Within HSE06, rhombohedral ZnGePAs (space group R3m) is found to have a N(E) within ~0.2 eV of EF of 0.014 states/eV per atom.

Within PBEsol, rhombohedral CdHgSTe (space group R3m) is found to have a lowest zone-centre optic mode frequency (negative when imaginary) of 17.03 cm-1.